Calculated properties

Task: estimate the DD-r2SCAN result for Os at an interstitial site in c-silicon (energetically preferred configuration in each charge state) (remark: one charge would lose its carrier to a band).
Answer: transition level above valence band (+2/+1) -0.02 eV, pressure coefficient of the transition level's height above the valence band (+2/+1) -3 meV/GPa and pressure coefficient of the transition level's depth below the conduction band (+2/+1) -13 meV/GPa

Task: estimate the HSE06-D3(BJ)//r2SCAN+rVV10 result for the reaction Cu* + Cl* + HBr(g) → CuBr* + HCl(g) at a top Cu atom (originally bonded to 4 Cl) on (001) CuCl2 surface (A = 1.67 nm² per surface cell) (remark: not checked against measurements; a lower magnetic state may exist).
Answer: reaction energy of the ligand's uptake -0.19 eV

Q: What does transition-state theory on optB88-vdW//r2SCAN+rVV10 give for the reaction [C2H3O2]* + WF6 → F* + [C2H3O2]WF5 at a full inhibitor layer of acetic acid (bound by AcOH + NH2* → C2H3O2* + NH3; 4.3 per nm²), less one molecule per cell, on amorphous Si3N4 with 4.3 NH2 and 4.3 NH per nm² (1.16 nm² cell, gas at 10 Pa) (remark: not checked against measurements; a higher saddle may lie on the way; an unconfirmed saddle; its edge-sharing tetrahedra may be unusually reactive; one patch of a glass that a learned potential made; the slab has a lower form; with estimated vibrations)?
A: The log10 of the rate constant of the reaction from the adsorbed state in s⁻¹ (400 °C) is 1.1.

Task: estimate the ωB97M-V//ωB97X-D3(BJ) result for an intermediate of the gas-phase ligand exchange Ti(CH3)Cl3 + BH3 → TiH(CH3)Cl2 + BH2Cl (singlet, with both the old and the new bonds) (remark: not checked against measurements).
Answer: enthalpy at 298 K relative to the separated reactants -60.1 kJ/mol

Q: What does transition-state theory on optB88-vdW//r2SCAN+rVV10 give for bis(acetylacetonato)dioxomolybdenum adsorbed on a full inhibitor layer of acetylacetone (enol) (bound by Hacac → C5H7O2* + ½ H2; 3.3 per nm²) on bare molybdenum(110) (slab cell with a surface area of 1.54 nm²) (remark: not checked against measurements; with estimated vibrations)?
A: The Arrhenius activation energy of molecular desorption (250 °C) is 0.98 eV, the log10 of the rate constant of molecular desorption in s⁻¹ (150 °C) is 6.9, the log10 of the rate constant of molecular desorption in s⁻¹ (250 °C) is 9.1 and the log10 of the rate constant of molecular desorption in s⁻¹ (350 °C) is 10.6.

Q: What does HSE06-D3//r2SCAN+rVV10 give for tBuCOOH adsorbed on diamond(100)-(2×1), with one H on each dimer atom (coverage 0.99 per nm², intact) (remark: not checked against measurements)?
A: The adsorption energy (negative if bound) is -0.41 eV.

Task: estimate the scalar-relativistic PBE0 result for the K–Mn pair (neutral atoms, isolated) (lowest-energy electronic solution found, head-on encounter, energy as E_CM) (remark: not checked against measurements).
Answer: distance of closest approach (at 1000 eV) 0.4868 Å and distance of closest approach (at 3000 eV) 0.326 Å

Task: estimate the r2SCAN with HSE06 band edges result for an In dopant on a Nb site in ferroelectric LN in R3c, No. 161 (under the most favourable growth conditions for the dopant, Δμ_In = -2.98 eV and Δμ_Nb = -7.72 eV relative to the elemental phases) (remark: an unsure finite-size correction; not checked against measurements).
Answer: formation energy with Fermi level at valence band top (charge +4) -0.30 eV

Task: estimate the r2SCAN+rVV10 result for a wurtzite-phase GaN(0001) film with top and bottom NiAl(110) electrodes shorted together (8 cation layers thick, CsCl-type NiAl strained to match the film, single domain with abrupt interfaces, layers numbered along the polarization direction) (remark: not checked against measurements).
Answer: mean cation Bader charge in cation plane 1 1.59 e, mean cation Bader charge in cation plane 2 1.62 e, mean cation Bader charge in cation plane 3 1.62 e, mean cation Bader charge in cation plane 4 1.62 e, mean cation Bader charge in cation plane 5 1.62 e and mean cation Bader charge in cation plane 6 1.62 e

Q: What does HSE give for an Er dopant on a Si site in zinc-blende Ge0.5Si0.5 in F-43m, No. 216 (μ_i = μ_i(pure element) for every species) (remark: not converged with the cell's size; the guest's 4f shell is frozen; not checked against measurements)?
A: The formation energy with Fermi level at valence band top (charge +1) is 1.79 eV and the formation energy with Fermi level at valence band top (charge 0) is 2.01 eV.

Q: What does r²SCAN give for interstitial N2 in a-InGaZnO with In:Ga:Zn = 1:3:2 (at the edge of a void, where it stays intact as N2 at net charge 0, neither N attached to a metal, electron chemical potential at the CBM, N2 gas reservoir) (remark: a learned potential made the glass; not checked against measurements; without dispersion; one site in one model)?
A: The formation energy (charge 0) is 1.03 eV.

Task: estimate the GGA-PBEsol result for polar orthorhombic (Pca21) Hf0.5Zr0.5O2 with Ga on 6.25% of the cation sites, Sc on 6.25% of the cation sites and compensating vacancies on 3.12% of the O sites (stress-free, one quasi-random Hf14Zr14Ga2Sc2O62 cell, uniform polarization reversal through the tetragonal structure) (remark: not checked against measurements; a more distorted form of the stress-free polar phase is lower; includes an atom's hop to another site).
Answer: switching barrier 39.0 meV per formula unit, energy of the reversed state relative to the start, with the dopants left in place 28.2 meV per formula unit and spontaneous polarization (half the charge switched along c) 44.9 μC/cm²